{"compound": "tetragonal CdCuF4", "space_group": "I4/mcm", "method": "r2SCAN+U", "density ρ [g/cc]": 5.73, "E_hull (compound itself excluded from the hull) [meV atom⁻¹]": -9}
{"compound": "orthorhombic As3Ga5Te3", "space_group": "Pmm2", "method": "r2SCAN+rVV10", "density ρ [g/cc]": 5.53, "E_hull (compound itself excluded from the hull) [meV atom⁻¹]": 17, "cohesive energy [eV atom⁻¹]": 3.29, "density of states at the Fermi level [per eV per atom]": 0.01}
{"compound": "orthorhombic CMn2ScSi", "space_group": "Cmcm", "method": "DFT (r2SCAN)", "density ρ [g/cc]": 5.07, "E_hull (compound itself excluded from the hull) [meV atom⁻¹]": 28, "cohesive energy [eV atom⁻¹]": 5.00, "density of states at the Fermi level [per eV per atom]": 0.41}
{"compound": "trigonal HfLiSe2", "space_group": "P-3m1", "method": "DFT (r2SCAN)", "density ρ [g/cc]": 7.20, "E_hull (compound itself excluded from the hull) [meV atom⁻¹]": 13, "cohesive energy [eV atom⁻¹]": 4.72, "density of states at the Fermi level [per eV per atom]": 0.34}
{"compound": "HoTiTaO6", "space_group": "P21/c", "method": "r2SCANh", "density ρ [g/cc]": 7.83, "E_hull (compound itself excluded from the hull) [meV atom⁻¹]": -3}
{"compound": "orthorhombic Dy6Fe2In", "space_group": "Immm", "method": "DFT (r2SCAN)", "density ρ [g/cc]": 8.61, "density of states at the Fermi level [per eV per atom]": 0.76}
{"compound": "tetragonal BeCdTe2", "space_group": "I-42d", "method": "r2SCAN+rVV10", "density ρ [g/cc]": 5.63, "E_hull (compound itself excluded from the hull) [meV atom⁻¹]": 18, "cohesive energy [eV atom⁻¹]": 3.03}
{"compound": "orthorhombic barium metavanadate", "space_group": "C222", "method": "DFT (r2SCAN)", "density ρ [g/cc]": 3.92, "E_hull (compound itself excluded from the hull) [meV atom⁻¹]": -14, "cohesive energy [eV atom⁻¹]": 6.00}
{"compound": "MgFeGe", "space_group": "P4/nmm", "method": "DFT (r2SCAN)", "density ρ [g/cc]": 5.28, "E_hull (compound itself excluded from the hull) [meV atom⁻¹]": 43, "cohesive energy [eV atom⁻¹]": 3.58, "density of states at the Fermi level [per eV per atom]": 0.41}
{"compound": "hexagonal magnesium boron nitride", "method": "DFT (r2SCAN)", "density ρ [g/cc]": 2.41, "E_hull (compound itself excluded from the hull) [meV atom⁻¹]": 16, "cohesive energy [eV atom⁻¹]": 4.71, "measured": "density 2.4 g/cm³ (hexagonal, Mg3BN3(I), low-pressure phase, calculated from lattice parameters)"}
{"compound": "Ce5Ti2O12", "space_group": "C2/m", "method": "DFT (r2SCAN)", "density ρ [g/cc]": 6.03, "E_hull (compound itself excluded from the hull) [meV atom⁻¹]": -6, "cohesive energy [eV atom⁻¹]": 7.00, "density of states at the Fermi level [per eV per atom]": 0.93}
{"compound": "CuHg2GaSe4", "space_group": "I-42m", "method": "r2SCAN+rVV10", "density ρ [g/cc]": 7.05, "E_hull (compound itself excluded from the hull) [meV atom⁻¹]": 24, "cohesive energy [eV atom⁻¹]": 2.81}
{"compound": "rhombohedral calcium orthotellurate", "space_group": "R-3", "method": "DFT (r2SCAN)", "density ρ [g/cc]": 4.06, "E_hull (compound itself excluded from the hull) [meV atom⁻¹]": -75, "cohesive energy [eV atom⁻¹]": 5.18}
{"compound": "Ga5Ge", "space_group": "Cmmm", "method": "DFT (r2SCAN)", "density ρ [g/cc]": 6.40, "E_hull (compound itself excluded from the hull) [meV atom⁻¹]": 202, "density of states at the Fermi level [per eV per atom]": 0.36}
{"compound": "trigonal Mo4Nb3Ti2", "space_group": "P-3m1", "method": "vdW-DF-cx", "density ρ [g/cc]": 8.70, "E_hull (compound itself excluded from the hull) [meV atom⁻¹]": 15, "density of states at the Fermi level [per eV per atom]": 1.12}
{"compound": "orthorhombic La4O4SSe2", "space_group": "Amm2", "method": "r2SCAN+rVV10", "density ρ [g/cc]": 5.98, "E_hull (compound itself excluded from the hull) [meV atom⁻¹]": 2, "cohesive energy [eV atom⁻¹]": 6.52}
{"compound": "monoclinic Cu2HgS2SnTe2", "space_group": "C2", "method": "r2SCAN+rVV10", "density ρ [g/cc]": 6.33, "E_hull (compound itself excluded from the hull) [meV atom⁻¹]": 53, "cohesive energy [eV atom⁻¹]": 3.21, "density of states at the Fermi level [per eV per atom]": 0.00}
{"compound": "Zn2Sn2SbP3", "space_group": "C2", "method": "r2SCAN+rVV10", "density ρ [g/cc]": 4.98, "E_hull (compound itself excluded from the hull) [meV atom⁻¹]": 32, "cohesive energy [eV atom⁻¹]": 3.14}
{"compound": "rhombohedral IrKS2", "space_group": "R-3m", "method": "r2SCAN+rVV10", "density ρ [g/cc]": 6.24, "E_hull (compound itself excluded from the hull) [meV atom⁻¹]": -63, "cohesive energy [eV atom⁻¹]": 4.55}
{"compound": "orthorhombic Bi5Pd3Sr2", "space_group": "Cmc21", "method": "r2SCAN+rVV10", "density ρ [g/cc]": 9.87, "E_hull (compound itself excluded from the hull) [meV atom⁻¹]": 38, "cohesive energy [eV atom⁻¹]": 3.54}
{"compound": "ZrMoN", "space_group": "P-62m", "method": "DFT (r2SCAN)", "density ρ [g/cc]": 8.56, "E_hull (compound itself excluded from the hull) [meV atom⁻¹]": 977, "cohesive energy [eV atom⁻¹]": 5.70, "density of states at the Fermi level [per eV per atom]": 0.35}
{"compound": "InMoO4", "space_group": "Cmmm", "method": "DFT (r2SCAN)", "density ρ [g/cc]": 6.31, "E_hull (compound itself excluded from the hull) [meV atom⁻¹]": 28}
{"compound": "orthorhombic B3InO6", "space_group": "Ibam", "method": "DFT (r2SCAN)", "density ρ [g/cc]": 4.37, "E_hull (compound itself excluded from the hull) [meV atom⁻¹]": 91, "cohesive energy [eV atom⁻¹]": 6.13}
{"compound": "cubic S3Sc4", "space_group": "Pm-3m", "method": "DFT (r2SCAN)", "density ρ [g/cc]": 3.39, "E_hull (compound itself excluded from the hull) [meV atom⁻¹]": 65, "cohesive energy [eV atom⁻¹]": 5.32, "density of states at the Fermi level [per eV per atom]": 0.53}